Computed values

| compound | system | method | remark | typical nearest-neighbour Mo–Mo separation [angstrom] | typical distance from Mo to its nearest Ru neighbor [angstrom] | typical nearest-neighbour Ru–Ru separation [angstrom] |
|---|---|---|---|---|---|---|
| Ru65Mo35 in amorphous form | generated by melt quenching | GGA-PBEsol | a learned potential made the glass | 2.67 | 2.52 | 2.54 |